Compound; Case; Functional; C–H–V bond angle [°]
4H-SiC; complex formed by a vanadium-for-Si substitution and H at an interstitial site, 4H polytype, charge +1, C1 but nearly Cs symmetry, atom: the defect's H, with 1 C and 1 V as neighbours; r²SCAN; 150